DFT results

Within r2SCAN+rVV10, ZnIn2SnSb4 in I-42m (at 300 K) is found to have a force from third-order IFCs as % of that from second-order IFCs at classical thermal displacements of 19, a percent of heat-carrying phonon scattering due to four-phonon processes of 20 and a percentage of κ_lat carried by phonon coherences of 1.
Within r2SCAN+U, monoclinic MgMnSi₂O₆ in No. 15 (T/K = 300) is found to have a force from third-order IFCs as % of that from second-order IFCs at classical thermal displacements of 13, a percent of heat-carrying phonon scattering due to four-phonon processes of 12 and a percentage of κ_lat carried by phonon coherences of 14.
Within r2SCAN meta-GGA, monoclinic SrZrGeO₅ in No. 15 (T/K = 300) is found to have a force from third-order IFCs as % of that from second-order IFCs at classical thermal displacements of 16, a percent of heat-carrying phonon scattering due to four-phonon processes of 15 and a percentage of κ_lat carried by phonon coherences of 23.
monoclinic MnAsO₄ (manganese(III) arsenate) in No. 14 (T/K = 300) was studied in r2SCAN+U, where its force from third-order IFCs as % of that from second-order IFCs at classical thermal displacements equals 15, its percent of heat-carrying phonon scattering due to four-phonon processes equals 18 and its percentage of κ_lat carried by phonon coherences equals 15.
Within r2SCAN meta-GGA, monoclinic Sr₃Ga₂N₄ in No. 15 (T/K = 600) is found to have a force from third-order IFCs as % of that from second-order IFCs at classical thermal displacements of 24, a percent of heat-carrying phonon scattering due to four-phonon processes of 10 and a percentage of κ_lat carried by phonon coherences of 22.
tetragonal Cu₂FeInS₄ in No. 121 (T/K = 300) was studied in r2SCAN meta-GGA, where its force from third-order IFCs as % of that from second-order IFCs at classical thermal displacements equals 22, its percent of heat-carrying phonon scattering due to four-phonon processes equals 20 and its percentage of κ_lat carried by phonon coherences equals 1.
Within r2SCAN meta-GGA, rhombohedral Mn₃GaVSe₈ in No. 160 (T/K = 300) is found to have a force from third-order IFCs as % of that from second-order IFCs at classical thermal displacements of 22, a percent of heat-carrying phonon scattering due to four-phonon processes of 5 and a percentage of κ_lat carried by phonon coherences of 10.
monoclinic MgMnGe₂O₆ in No. 15 (T/K = 300) was studied in r2SCAN+U, where its force from third-order IFCs as % of that from second-order IFCs at classical thermal displacements equals 16, its percent of heat-carrying phonon scattering due to four-phonon processes equals 4 and its percentage of κ_lat carried by phonon coherences equals 6.
orthorhombic ZrGeTeSe₃ in No. 36 (T/K = 300) was studied in r2SCAN+rVV10, where its force from third-order IFCs as % of that from second-order IFCs at classical thermal displacements equals 17, its percent of heat-carrying phonon scattering due to four-phonon processes equals 4 and its percentage of κ_lat carried by phonon coherences equals 1.
Within r2SCAN meta-GGA, hexagonal Ca₅V₃O₁₃ in No. 176 (T/K = 300) is found to have a force from third-order IFCs as % of that from second-order IFCs at classical thermal displacements of 16, a percent of heat-carrying phonon scattering due to four-phonon processes of 25 and a percentage of κ_lat carried by phonon coherences of 51.
Within r2SCAN+rVV10, monoclinic Ag₂CdSiTe₃S in No. 8 (T/K = 300) is found to have a force from third-order IFCs as % of that from second-order IFCs at classical thermal displacements of 23, a percent of heat-carrying phonon scattering due to four-phonon processes of 27 and a percentage of κ_lat carried by phonon coherences of 18.
cubic HoPtSb in No. 216 (T/K = 300) was studied in r2SCAN meta-GGA, where its force from third-order IFCs as % of that from second-order IFCs at classical thermal displacements equals 16, its percent of heat-carrying phonon scattering due to four-phonon processes equals 8 and its percentage of κ_lat carried by phonon coherences equals 1.